Calculated properties

At the HSE06 hybrid DFT level, Ge replacing Si (GeSi) in wurtz-stannite HgCu$_2$SiSe$_4$ (1 in 4) shows a computed widest DOS gap near the Fermi level E$_F$ of 0.937 eV and a computed HOMO-LUMO gap of 0.937 eV. At the GGA-PBEsol level, a neutral Ti vacancy (VTi) (site 2 of 2) in tetragonal zirconium titanium oxide ZrTi$_3$O$_8$ (P$\bar{4}$m2) (48-atom cell, from the pure elements) shows an E$_f$ of 15.74 eV. According to HSE06 hybrid DFT, the (001) surface of InSnSe3 (P-1) (21.6 Å film) has a work function φ of 5.35 eV. According to r2SCAN+rVV10, neutral Li on the Os site (LiOs) in monoclinic lithium osmium chloride LiOsCl$_6$ (C2/m) (32-atom cell) has a mean radial displacement of the defect's first coordination shell (positive outward) of 0.135 angstrom and a greatest distance moved by any host atom of 0.730 angstrom. At the r2SCAN meta-GGA level, Ti substituting for Zr in Zr2Zn3Al3 (Pmmm) (1 in 8) shows a density of states N(E) averaged over approximately E$_F$ ± 0.4 eV of 0.282 states/eV per atom. At the GGA-PBEsol level, the (100) face of tetragonal sodium magnesium aluminum sulfide NaMg$_2$AlS$_4$ (I$\bar{4}$2m) (15.0 Å film) shows an electron affinity of 3.95 eV. At the GGA-PBEsol level, the (11-20) surface of Ca4N2BrI (R-3m) (9.3 Å film) shows a computed E$_g$ of 1.20 eV. According to r2SCAN+rVV10+SOC, neutral Zr on the Mg site (ZrMg) in tetragonal Mg-Zr compound Mg$_4$Zr$_5$ (I4/mmm) (27-atom cell) has a density of states N(E) averaged over approximately E$_F$ ± 0.4 eV of 0.968 states/eV per atom. According to GGA-PBEsol, cubic magnesium bismuth nitride Mg$_6$Bi$_2$N (Fm$\bar{3}$m) has a V/N of 20.3 Å^3/atom. At the r2SCAN meta-GGA level, Cu2ZnAlGa (Fmm2) shows a density of states N(E) averaged over approximately E$_F$ ± 0.4 eV of 0.250 states/eV per atom and a mixing enthalpy with respect to Pmmn Cu$_2$ZnAl$_2$ and Pmmn Cu$_2$ZnGa$_2$ of 1.629 meV atom⁻¹. At the GGA-PBEsol level, a (001) film of CaGaAl2 (about 11 Å thick (on the ordered crystal's own axes), with In for the outermost Al) shows a work function φ of 4.12 eV. According to DFT-LDA, cubic potassium tantalum niobium oxide K$_2$TaNbO$_6$ (Fm$\bar{3}$m) has a Debye temperature from elastic wave velocities of 674.6 K. At the r2SCAN meta-GGA level, hexagonal Fe-Co compound FeCo$_5$ (P$\bar{6}$2m) (remark: doubtful: it includes the strain energy of another functional's geometry) shows a ΔH$_f$ of 0.04 eV per atom. According to GGA-PBEsol, trigonal Y-Cu-Al compound Y$_2$Cu$_6$Al (P$\bar{3}$m1) (remark: without LO-TO splitting) has a highest optical phonon frequency at Γ of 310 cm⁻¹. At the GGA-PBEsol level, Bi substituting for Sb (6-fold site) in YPd6Sb4 (P-6m2) (1 in 12) shows a density of states N(E) averaged over approximately E$_F$ ± 0.4 eV of 0.440 states/eV per atom. According to HSE06 hybrid DFT, Co substituting for Ni in PtNi3 (P63/mmc) (1 in 18) (remark: doubtful: the cells may be in different spin or electronic states, so their differences needn't come from the stated change) has a density of states N(E) averaged over approximately E$_F$ ± 0.4 eV of 0.317 states/eV per atom, a spin polarization near the Fermi level of -42.76 %, a total spin moment per cell of 20.48 μB and a maximum local spin moment of 2.347 μB.